Simulation summary

* Pb4Sb3(0001) surface (R-3m): r²SCAN+rVV10 work function 4.17 eV
* Cd5Bi3O12(0001) surface (R-3): r2SCAN work function 6.17 eV
* Mn2Fe5Al (R-3m), (10-11) surface: r2SCAN work function 4.04 eV
* Ni2Hf3Si3(130) surface (Cmcm), no spin: LDA work function 4.55 eV
* NiV(116) surface (I4_1/amd): r2SCAN work function 4.02 eV
* Hf2AgN (Cmcm), (021) surface: r2SCAN work function 3.70 eV
* PbSc2P(10-14) surface (R-3m): r²SCAN+rVV10 work function 3.79 eV
* Rh5Ti3(201) surface (Pbam): r2SCAN work function 4.56 eV
* Lu5Si3C(11-22) surface (P6_3/mcm): r2SCAN work function 3.36 eV
* FeZrSi(201) surface (Pnma): r²SCAN+rVV10 work function 3.99 eV
* Nb2C(01-13) surface (P-3m1): r2SCAN work function 3.84 eV
* GaTb2Te(010) surface (Cmcm): r2SCAN work function 3.58 eV
* Pb3Zr5(11-22) surface (P6_3/mcm): r2SCAN work function 3.79 eV
* InAu2Pr(110) surface (Fm-3m): r2SCAN work function 3.50 eV
* TaTi5C3(10-1) surface (C2/m): r2SCAN work function 3.55 eV
* IrPt2 (P-3m1), (01-11) surface: r2SCAN work function 5.66 eV
* La3Cu2 (R-3), (10-11) surface: r2SCAN work function 3.01 eV
* VTi4Ge3(2-1-12) surface (P-31m): r2SCAN work function 4.05 eV
* TbNi2In (Pmma), (001) surface, no spin: r2SCAN work function 4.03 eV
* Al2CoFe4(11-20) surface (R3m): r2SCAN work function 4.74 eV
* Fe2Co13 (C2/m), (10-1) surface: r2SCAN work function 4.29 eV
* EuH(111) surface (Fm-3m): r2SCAN work function 3.22 eV
* Mn11Ge8 (Pnma), (100) surface: r2SCAN work function 4.61 eV
* B2 RhSm(211) surface: r2SCAN work function 3.00 eV
* In2IrCa(170) surface (Cmcm): r2SCAN work function 3.30 eV
* SnGaV6(211) surface (Pm-3): r2SCAN work function 3.96 eV
* Sc2BiSe (P63/mmc), (10-11) surface: r²SCAN+rVV10 work function 4.13 eV
* NiSc(221) surface (Pm-3m), no spin: r2SCAN work function 3.37 eV
* CoFe5(131) surface (Cmmm): r2SCAN work function 4.92 eV
* CuTiSi(013) surface (Pnma): r2SCAN work function 4.32 eV
* Al2Au3Sr3(041) surface (Cmcm): r2SCAN work function 2.59 eV
* SnPt5Si(112) surface (P4/mmm): r2SCAN work function 5.22 eV